DFT results

We ran MS0 on the (10-10) surface plane of trigonal intermetallic Pt<sub>2</sub>In<sub>3</sub> (space group No. 164) (11.8 Å film) (remark: doubtful: it includes the strain energy of another functional's geometry) and found that its specific surface energy is 1.35 J m⁻².